Computed values

Within HSE06 on r2SCAN geometries, the recoil ejection of Si from the surface of bare β-Si3N4(10-10) after 2 N → 3 O substitution at 3.0 nm⁻² (kick along the outward normal to Si, 1 Si-N and 3 Si-O bonds to the surface, 1.04 Å below the highest atom, 1.32 nm² cell at 0 K) (remark: not checked against measurements) is found to have an unrelaxed removal energy of neutral Si (all atoms fixed) of 18.59 eV.
The recoil ejection of F from the surface of fluorinated monoclinic HfO2(-111) surface with 18.3 F atoms per nm² (kicked atom F, the highest in the slab, with 1 F-Hf bond to the surface, launched at 50° to the outward surface normal, azimuth random among open directions, cell area 1.31 nm², 0 K) was studied in PBEsol on r2SCAN geometries (remark: not checked against measurements), where its unrelaxed removal energy of neutral F (all atoms fixed) equals 7.45 eV.
Within RPBE on r2SCAN geometries, the recoil ejection of Ga from the surface of uncovered GaAs(110) substrate (PKA: Ga, 3 Ga-As bonds to the surface, depth 0.66 Å below the highest atom, polar angle 25° from the outward normal, random unblocked azimuth, 1.35 nm² cell, 0 K) (remark: not checked against measurements) is found to have an unrelaxed removal energy of neutral Ga (all atoms fixed) of 4.84 eV.
The recoil ejection of CuCl from the surface of Cl-modified Cu(110) (8.4 Cl nm⁻² added to the bare surface) (kick along the outward normal to the entire CuCl group with the ligands it shares with neighbours, 7 Cu–Cu, 1 Cu–Cl and 2 Cl–Cu surface bonds, Cu 1.82 Å beneath the top atom, cell area 0.72 nm², 0 K) was studied in r2SCAN+rVV10 on r2SCAN geometries (remark: the same calculation in r2SCAN missed its lab check on differences between elements' cohesive energies), where its frozen-fragment dissociation energy for loss of neutral CuCl equals 4.48 eV.